Computed values

hexagonal ScRe₆Ge₆ (space group P6/mmm, hexagonal) by RPBE -> density of states N(E) averaged over approximately EF ± 0.4 eV 0.781 states/eV per atom
SnSi11 (space group C222) by r2SCAN -> density of states N(E) averaged over approximately EF ± 0.4 eV 0.341 states/eV per atom
orthorhombic AgCu₃O₈ (space group Amm2, orthorhombic) by r2SCAN -> density of states N(E) averaged over approximately EF ± 0.4 eV 0.434 states/eV per atom
trigonal SnSi₅C₄Ge₂ (space group P3m1, trigonal), +2.4% strain applied along the [11̄00] axis by LDA -> density of states N(E) averaged over approximately EF ± 0.4 eV 0.158 states/eV per atom
tetragonal HfZrN₂ (space group P4mm, tetragonal), +1% (001) biaxial strain by PBE -> density of states N(E) averaged over approximately EF ± 0.4 eV 0.307 states/eV per atom
monoclinic Sn₂GePb (space group Pm, monoclinic) by PBE -> density of states N(E) averaged over approximately EF ± 0.4 eV 0.206 states/eV per atom
Ti2WMoS8 (space group P3m1) by LAK -> density of states N(E) averaged over approximately EF ± 0.4 eV 0.135 states/eV per atom
Co3NiSi8 (space group Cmmm), at 5 GPa by revTPSS -> density of states N(E) averaged over approximately EF ± 0.4 eV 0.246 states/eV per atom
trigonal HfSi₂C₂Sn (space group P3m1, trigonal) by PBEsol -> density of states N(E) averaged over approximately EF ± 0.4 eV 0.324 states/eV per atom
Zr2Mo5CrN8 (space group P2/m), at 6 GPa by r2SCAN -> density of states N(E) averaged over approximately EF ± 0.4 eV 0.436 states/eV per atom
monoclinic Pt₂SSe₃ (space group P2/m, monoclinic) by PBE+D3(BJ) -> density of states N(E) averaged over approximately EF ± 0.4 eV 0.222 states/eV per atom, total-energy difference E − E(ordered P21/m) 0.841 meV/atom
tetragonal Bi₃TiAl₂O₉ (space group P4/mmm, tetragonal) by r2SCAN (remark: doubtful) -> density of states N(E) averaged over approximately EF ± 0.4 eV 0.182 states/eV per atom
Ti2Ni (space group Fd-3m), -2.4% uniaxial strain along [001] by PBEsol -> density of states N(E) averaged over approximately EF ± 0.4 eV 1.457 states/eV per atom, strain energy per atom 3.129 meV/atom, longitudinal stress in uniaxial tension (+) or compression (−) -2.567 GPa
monoclinic PdAu₄Cu₃Sn₄ (space group C2/m, monoclinic), uniaxial ε_[010] = +1.6%, ε⊥ = 0 by WC -> density of states N(E) averaged over approximately EF ± 0.4 eV 0.359 states/eV per atom
cubic Sn₃As₄ (space group I4̄3d, cubic), at p = 20 GPa by PBEsol -> density of states N(E) averaged over approximately EF ± 0.4 eV 0.526 states/eV per atom
trigonal Hf₅Se₆Te₄ (space group P3m1, trigonal) by WC -> density of states N(E) averaged over approximately EF ± 0.4 eV 0.207 states/eV per atom